Q: What does r²SCAN+rVV10 give for a shorted capacitor of polar (Pca21) Hf0.5Zr0.5O2 (001) between Mo(110) electrodes (8 cation planes thick, ordered alloy, bcc Mo strained to fit the film, abrupt single-domain model, polarization counted from cubic fluorite, with V in place of all the outermost cations and 1/2 O added for each outermost cation at its top interface, polarized away from the top interface, at the interface that the polarization points toward) (remark: not checked against measurements; the film reconstructed here)?
A: The areal density of contacts from the film's Zr to the electrode's Mo is 13.9 per nm², the shortest length of contacts from the film's Zr to the electrode's Mo is 2.81 Å and the mean length of contacts from the film's Zr to the electrode's Mo is 3.19 Å.

Q: What does r²SCAN+rVV10 give for a short-circuited Mo(110)/ZrO2(001)/Mo(110) capacitor with a polar Pca2_1 film (8 cation planes thick, bcc Mo strained to fit the film, abrupt single-domain model, polarization counted from cubic fluorite, with 1/2 O removed and 1/2 N added for each outermost cation at its top interface, polarized away from the top interface, at the interface that the polarization points away from) (remark: not checked against measurements)?
A: The areal density of contacts from the film's Zr to the electrode's Mo is 26.3 per nm², the shortest length of contacts from the film's Zr to the electrode's Mo is 2.86 Å and the mean length of contacts from the film's Zr to the electrode's Mo is 3.46 Å.